First-principles data

Compound; Space group; Case; Functional; Specific surface energy [J/m2]
Zn2SSe; R3m; (11-20) surface, 7.8 Å film; PBEsol; 0.44